DFT results

r²SCAN+rVV10 gives ZnNi2Cu3 in P6/mmm a density of states within about 0.2 eV of the Fermi level of 0.465 states/eV per atom.
DFT (PBEsol) gives the Ta-Fe-Co-Pt compound Ta2FeCoPt4 in Cmmm a formation energy of -0.58 eV per atom.
mBEEF gives the cesium indium bromide CsInBr2 in R-3m a formation energy of -1.42 eV per atom.
optB88-vdW gives the Ni-Pd-Zn compound NiPd2Zn in Fm-3m (remark: without LO-TO splitting) a highest zone-center phonon frequency of 200 cm⁻¹.
r2SCAN meta-GGA predicts that Ge3SeTe2 in C2/c has a density of 6.071 g/cm³, a mean distance to the nearest neighbour of 2.864 Å, a lattice constant a of 7.153 Å, a lattice constant b of 12.48 Å, a lattice constant c of 7.178 Å and a β of the conventional cell of 109.5 °.
PET-MAD-S 1.6+D3(BJ) (machine-learned potential) gives the zinc molybdenum nitride ZnMoN2 in P6_3/mmc (-1.5% biaxial strain in the (10-10) plane) a lowest optical phonon at the zone centre (negative if imaginary) of 85.62 cm⁻¹.
M06-SX gives P2S3 in P-1 (on the lattice of As2S3) a computed band gap of 3.05 eV.
DFT (PBEsol) gives Fe2BaPAs in I4mm (+0.75% uniaxial strain along [100]) a density of states within about 0.2 eV of the Fermi level of 0.567 states/eV per atom, an energy relative to the unstrained cell of 0.432 meV/atom and a uniaxial stress, positive in tension of 1.064 GPa.
DFT (PBEsol) predicts that the calcium aluminum tin oxide CaAl2SnO6 in R3 has a density of 4.977 g/cm³, a mean distance to the nearest neighbour of 1.936 Å, a lattice constant a of 5.166 Å, a lattice constant c of 13.37 Å and a mean distance from the Al site to its 6 nearest neighbours of 1.937 Å.
r²SCAN+D3(BJ)-ATM gives Hf2GeTiO8 in Cmm2 a formation energy of -3.14 eV per atom.
RS-DDH predicts that InB3N4 in P-43m (+2% biaxial strain in the (111) plane, other dimensions held) has a computed smallest direct gap of 4.678 eV.
r²SCANh predicts that BiAu3Na2KSb in R3m has a computed smallest direct gap of 0.799 eV.